Computed values

formula; space group; method; static relative permittivity εr screening a point charge
Al8InZn6Sb9Te6; C2; r²SCAN+rVV10; 11.7
Al2MgSiC3; Pmn21; r2SCAN; 20.2
ordered In0.3Al0.7Sb; C222; r²SCAN+rVV10; 12.7
AlLiC; Pnma; r2SCAN; 12.4
Zr3N4; R-3m; PBEsol; 58.3
SnGe2Si; I-42d; r2SCAN; 16.5
BeZn6HgTe8; P-42m; r²SCAN+rVV10; 11.1
CdAl2GeAs4; I-42m; r²SCAN+rVV10; 12.3
ordered Rb0.4Na0.6LuO2; R-3m; r2SCAN; 13.4
pyrostilpnite (silver orthothioantimonite); -; r2SCAN; 14.5
Lu2O2Te; Pmmn; PBEsol; 16.6
Ga2ZnGeAsP3; Cm; r2SCAN; 12.3
InLaSeS2; Pnma; r²SCAN+rVV10; 23.0
ordered Ga0.5Al0.5Te; Cm; r²SCAN+rVV10; 9.3
Mo3S8; P3m1; r²SCAN+rVV10; 7.4
InZnNaS3; R3m; r2SCAN; 11.5
Y2O2Te; Amm2; r2SCAN; 15.1
Hg2Al4GeSiAs8; Pm; r²SCAN+rVV10; 13.6
NaSbSe2; C2/c; r²SCAN+rVV10; 22.7
Zr23O4N28; C2/m; r2SCAN; 56.2
WYN3; C2/c; r2SCAN; 14.9
ZrY2CaS6; C2/m; r²SCAN+rVV10; 14.6
Bi3SbS6; P21/m; r²SCAN+rVV10; 57.4
KCuHfS3; Cmcm; r²SCAN+rVV10; 21.3